Q: What does r²SCAN+rVV10 give for monoclinic KNi₂CoO₆ (space group Cm)?
A: The net spin moment is 0.00 μB/atom.

Task: estimate the DFT-r2SCAN result for tetragonal CaBeC (space group P4₂/mmc).
Answer: net spin moment 0.00 μB/atom

Q: What does DFT-r2SCAN give for monoclinic GePH₂ (space group C2)?
A: The net spin moment is 0.00 μB/atom.

Task: estimate the DFT-PBE result for beta-ErH2 (space group Fm-3m) (remark: 4f moments left out).
Answer: net spin moment 0.00 μB/atom

Task: estimate the DFT-r2SCAN result for CeNF (space group P4/nmm).
Answer: net spin moment 0.00 μB/atom

Q: What does DFT-PBEsol give for orthorhombic RbLaTi₂O₆ (space group Amm2)?
A: The net spin moment is 0.00 μB/atom.

Q: What does DFT-r2SCAN give for orthorhombic PdClF (space group Pmn2₁)?
A: The net spin moment is 0.00 μB/atom.

Q: What does DFT-r2SCAN give for monoclinic PaHfSe₄ (space group P2/m) (remark: the magnetic order is undecided)?
A: The net spin moment is 0.17 μB/atom.

Q: What does r²SCAN+rVV10 give for monoclinic CrO(SeO₄) (space group C2/c)?
A: The net spin moment is 0.29 μB/atom.

Task: estimate the DFT-r2SCAN result for tetragonal Cu₂Mn₂OSe₂ (space group I4/mmm).
Answer: net spin moment 0.00 μB/atom

Task: estimate the DFT-HSE06 result for tetragonal CsCuF₄ (space group I4/mcm).
Answer: net spin moment 0.00 μB/atom

Task: estimate the r²SCAN+rVV10 result for trigonal He₂MoS₂ (space group P3m1).
Answer: net spin moment 0.00 μB/atom

Task: estimate the DFT-r2SCAN result for monoclinic aluminum vanadate (space group C2/m).
Answer: net spin moment 0.00 μB/atom

Task: estimate the r²SCAN+rVV10 result for InGa2Al2As5 (space group C2).
Answer: net spin moment 0.00 μB/atom

Task: estimate the HSE06+D3 result for KPt2Ga3 (space group R-3m).
Answer: net spin moment 0.00 μB/atom

Q: What does DFT-PBEsol give for tetragonal Zr₂Al (space group I4/mmm)?
A: The net spin moment is 0.00 μB/atom.

Q: What does DFT-r2SCAN give for tetragonal Ti₅ZnSb₂ (space group I4/mcm)?
A: The net spin moment is 0.00 μB/atom.

Task: estimate the DFT-PBE result for orthorhombic perovskite TmScO₃ (remark: 4f moments left out).
Answer: net spin moment 0.00 μB/atom

Task: estimate the DFT-r2SCAN result for MnRhSi (space group Pnma).
Answer: net spin moment 1.28 μB/atom

Q: What does DFT-r2SCAN give for LuTi5Al3 (space group P-6m2) (remark: the magnetic order is undecided)?
A: The net spin moment is 0.30 μB/atom.

Task: estimate the r²SCAN+U result for KBaCrF6 (space group P63mc) (remark: the magnetic order is undecided).
Answer: net spin moment 0.33 μB/atom

Q: What does r²SCAN+rVV10 give for CdSb (space group Fm-3m)?
A: The net spin moment is 0.00 μB/atom.

Task: estimate the HSEsol result for rhombohedral Hg₂WSe₂ (space group R3m).
Answer: net spin moment 0.00 μB/atom

Task: estimate the DFT-r2SCAN result for rhombohedral Ba₂GaTaO₆ (space group R3̄m).
Answer: net spin moment 0.00 μB/atom

Task: estimate the r²SCAN+D4 result for ZnMoO4 (space group R-3).
Answer: net spin moment 0.00 μB/atom

Task: estimate the DFT-r2SCAN result for SrCo3O6 (space group P-31m) (remark: the magnetic order is undecided).
Answer: net spin moment 0.00 μB/atom

Q: What does DFT-PBE give for tetragonal KH₄F₅ (space group I4₁/a)?
A: The net spin moment is 0.00 μB/atom.

Task: estimate the DFT-r2SCAN result for trigonal KSrSbF₆ (space group P3).
Answer: net spin moment 0.00 μB/atom

Q: What does DFT-r2SCAN give for tetragonal BaCaNH (space group P4/nmm)?
A: The net spin moment is 0.00 μB/atom.

Task: estimate the DFT-r2SCAN result for tetragonal Hf₅TaOs₃Cu (space group P4/nmm).
Answer: net spin moment 0.00 μB/atom

Task: estimate the r²SCAN+rVV10 result for monoclinic Tm₂Te₄O₁₁ (space group C2/c) (remark: 4f moments left out).
Answer: net spin moment 0.00 μB/atom

Q: What does DFT-r2SCAN give for KCdAs (space group P4/nmm)?
A: The net spin moment is 0.00 μB/atom.